ordered BiOCl$_{0.5}$Br$_{0.5}$ (space group P4mm), two-dimensional (2D) nanosheet, number of layers: 2 by r²SCAN+rVV10 (remark: doubtful) => VBM depth below vacuum 7.46 eV
MgTaNi$_2$ (110) (space group P4/mmm), 6.5 Å slab by DFT (PBEsol) => electronic density of states near the Fermi level (within about 0.2 eV) 0.699 states/eV per atom